| formula | space group | method | result |
|---|---|---|---|
| Ni-Ir-Sn compound NiIr2Sn4 | #166 | DFT-r2SCAN | lightness (L*) 76; CIELAB red-green coordinate a* 0.00; CIELAB b* 1; colour coordinate C* (CIELAB) 1 |
| Pd-Cu-Zn compound PdCuZn2 | #225 | DFT-r2SCAN | interband ε2 at 3 eV 4.2; interband ε2 at 5 eV 6.3 |
| Rb2MoSe2S | #12 | r2SCAN+rVV10 | distance to the convex hull 31 meV per atom; cohesive energy of the solid 3.75 eV/atom; density 3.85 g/cm3 |
| Mg-Zr compound Mg5Zr3 | #65 | DFT-r2SCAN | electronic DOS at the Fermi energy 0.66 per eV per atom |
| strontium calcium zinc nitride (Sr2CaZnN) | #123 | r2SCAN+rVV10 | Drude plasma frequency 2.35 eV; Fermi velocity vF (rms) 3.81 ×10⁵ m/s; ρλ 36.9 ×10⁻¹⁶ Ω m²; min. plasma freq. 1.59 eV; maximum plasma frequency 3.39 eV; product of bulk resistivity and mean free path (ρ0λ) along the optimal axis 20.8 ×10⁻¹⁶ Ω m² |
| Sc-Rh-Pt compound Sc4RhPt3 | #123 | DFT-r2SCAN | dNN(Sc–Pt) 2.83 angstrom; dNN(Sc–Rh) 2.83 angstrom |
| YScHf | Cmcm | DFT-r2SCAN | interband ε2 at 3 eV 12; interband ε2 at 5 eV 5.3 |
| thallium copper thorium telluride (Tl2Cu2ThTe4) | #12 | r2SCAN+rVV10 shifted to the HSE06 gap | calculated offset of the absorption onset above the band gap 0.49 eV; threshold energy for direct absorption of 10 per micrometer 2.26 eV; linear absorption coefficient (direct transitions, 589 nm) 5.1 per μm; η_max of an ideal 0.5 μm thick solar cell (direct transitions only) 19.5 % |
| rubidium yttrium copper antimonide (RbYCu2Sb2) | #164 | r2SCAN+rVV10 | reflectance (λ = 450 nm) 40 %; reflectance (λ = 550 nm) 40 %; reflectance (λ = 633 nm) 45 %; reflectance (λ = 650 nm) 45 % |
| V-Cu-Sn compound V2CuSn | #123 | DFT-r2SCAN | DOS at the Fermi level (SOC included) 0.39 per eV per atom |
| strontium zinc silicide (SrZn4Si2) | #65 | DFT-r2SCAN | 3d orbital population per Zn atom (occupied states) 10; band center ε_3d − EF of occupied Zn states -7.99 eV; 3p orbital population per Si atom (occupied states) 3.8; band center ε_3p − EF of occupied Si states -3.44 eV |
| Sc-Pd-Cu compound Sc2Pd3Cu3 | #47 | DFT-r2SCAN | Drude plasma frequency 3.81 eV; Fermi velocity vF (rms) 3.85 ×10⁵ m/s; ρλ 15.4 ×10⁻¹⁶ Ω m²; min. plasma freq. 3.10 eV; maximum plasma frequency 4.26 eV; product of bulk resistivity and mean free path (ρ0λ) along the optimal axis 12.3 ×10⁻¹⁶ Ω m² |